With HSE06 ΔSCF on r2SCAN geometries, we obtain for a F–Pt defect pair (Fᵢ–Pt_Si) in diamond cubic Si [Fd-3m] (charge +1, atom: Si with 1 F at 1.63 Å and 3 Si at 2.33 Å, 1.6 Å from the defect) (remark: such values missed their lab check; one k-point can split like atoms by about 0.3 eV; the frozen core may make Si's shifts 10 to 20% too large) a Si 2p core-level shift (CLS) referenced to the ideal bulk crystal of 1.16 eV.
Calculations on a Si atom (bonded to 4 C at 1.85 to 1.91 Å; 4.8 Å from the defect's centre; 5.8 Å into the 4H-SiC from the interface at the Si face (0001) of 4H-SiC) at interstitial H (charge -1; 2.5 Å into the 4H-SiC from the interface at the Si face (0001) of 4H-SiC) in a stack of SiO₂ (nitrided) on SiC (4H polytype, polar planes) with r2SCAN ΔSCF on HSE06 geometries (remark: atoms' shifts narrowly missed their lab check; one small model of the interface; the frozen core made Si's shifts 12% too large in test molecules) yield a Si 2p CLS vs. the mean BE inside defect-free 4H-SiC of -0.48 eV.
Calculations on a Si atom (bonded to 4 Si at 2.36 to 2.37 Å; 8.7 Å into the Si from the interface) in a stack of SiO2 on Si(001) under 1.5% biaxial tension with HSE06 ΔSCF (remark: atoms' shifts narrowly missed their lab check; one small model of the interface; the frozen core made Si's shifts 12% too large in test molecules) yield a Si 2p binding energy shift relative to the average inside the Si layer of -0.01 eV.
With PBEsol ΔSCF on HSE06 geometries, we obtain for a Si atom (bonded to 3 Si at 2.35 to 2.42 Å; 0.0 Å from the defect's centre; 0.4 Å into the Si from the Si/SiO2 interface at the channel's lower face) at a Si dangling bond (backed by three Si) (charge -1; 0.4 Å into the Si from the Si/SiO2 interface at the channel's lower face) in a stack of La-doped HfO₂/SiO₂ gate stack on Si(001) (remark: atoms' shifts narrowly missed their lab check; one small model of the interface; the frozen core made Si's shifts 12% too large in test molecules) a Si 2p binding energy shift with respect to the same atom without the defect of -1.19 eV, an initial-state contribution to the Si 2p core-level shift relative to the same atom without the defect of -0.87 eV and a final-state contribution to the Si 2p core-level shift relative to the same atom without the defect of -0.32 eV.